Task: estimate the r2SCAN+rVV10 result for a shorted capacitor of wurtzite ZnO (0001) between C-ended TiC(111) electrodes (8 cation planes thick, rock-salt TiC strained to fit the film, abrupt single-domain model, planes counted from the interface that the polarization points away from) (remark: not checked against measurements; the electrode is strained by up to 5.7%; an electrode reconstructed).
Answer: out-of-plane polar offset Δz(cation–anion) at cation plane 7 0.63 Å and out-of-plane polar offset Δz(cation–anion) at cation plane 8 0.67 Å

Task: estimate the r2SCAN+rVV10 result for a short-circuited RuAl(001)/Ga0.67Sc0.33N(0001)/RuAl(001) capacitor with a wurtzite film and Ru-terminated electrodes (8 cation planes thick, ordered alloy with zigzag chains of the rarer cation, CsCl-type RuAl strained to fit the film, single domain, planes counted from the interface that the polarization points away from) (remark: not checked against measurements; an interface reacted).
Answer: out-of-plane polar offset Δz(cation–anion) at cation plane 7 0.56 Å and out-of-plane polar offset Δz(cation–anion) at cation plane 8 0.33 Å

Q: What does r2SCAN+rVV10 give for the Fe(001)/P4mm-BaTiO3(001)/Fe(001) junction in short circuit (16 cation planes thick, ending in TiO2 below and BaO above, bcc Fe strained to fit the film, abrupt single-domain model, polarized away from the top interface, reached by spontaneous reversal from the opposite polarity, planes counted from the interface that the polarization points away from) (remark: not checked against measurements)?
A: The out-of-plane polar offset Δz(cation–anion) at cation plane 7 is 0.12 Å, the out-of-plane polar offset Δz(cation–anion) at cation plane 8 is 0.14 Å, the out-of-plane polar offset Δz(cation–anion) at cation plane 9 is 0.12 Å, the out-of-plane polar offset Δz(cation–anion) at cation plane 10 is 0.13 Å, the out-of-plane polar offset Δz(cation–anion) at cation plane 11 is 0.11 Å and the out-of-plane polar offset Δz(cation–anion) at cation plane 12 is 0.13 Å.

Q: What does r2SCAN+rVV10 give for an orthorhombic (Pca2_1) ZrO2(001) ferroelectric capacitor with Mo(110) electrodes at zero bias (8 cation planes thick, bcc Mo strained to fit the film, abrupt single-domain model, polarization counted from cubic fluorite, with 1/2 O added and 1/2 H added for each outermost cation at its top interface, polarized away from the top interface, planes counted from the interface that the polarization points away from) (remark: not checked against measurements)?
A: The out-of-plane polar offset Δz(cation–anion) at cation plane 7 is 0.29 Å.

Task: estimate the r2SCAN+rVV10 result for a short-circuited WSi2(110)/wurtzite Al0.86B0.14N(0001)/WSi2(110) capacitor (8 cation planes thick, ordered alloy with zigzag chains of the rarer cation, tetragonal WSi2 strained to fit the film, single domain, planes counted from the interface that the polarization points away from) (remark: not checked against measurements; an interface reacted).
Answer: out-of-plane polar offset Δz(cation–anion) at cation plane 7 0.55 Å and out-of-plane polar offset Δz(cation–anion) at cation plane 8 0.57 Å

Q: What does r2SCAN+rVV10 give for FE PbZr0.5Ti0.5O3 (tetragonal, P4mm, (001) orientation) between the Rh-terminated faces of two RhAl(001) electrodes shorted together (17 cation planes thick, ending in PbO, ordered alloy, CsCl-type RhAl strained to fit the film, abrupt single-domain model, planes counted from the interface that the polarization points away from) (remark: not checked against measurements; the electrode is strained by up to 5.2%)?
A: The out-of-plane polar offset Δz(cation–anion) at cation plane 7 is 0.47 Å, the out-of-plane polar offset Δz(cation–anion) at cation plane 8 is 0.35 Å, the out-of-plane polar offset Δz(cation–anion) at cation plane 9 is 0.47 Å, the out-of-plane polar offset Δz(cation–anion) at cation plane 10 is 0.35 Å, the out-of-plane polar offset Δz(cation–anion) at cation plane 11 is 0.47 Å and the out-of-plane polar offset Δz(cation–anion) at cation plane 12 is 0.35 Å.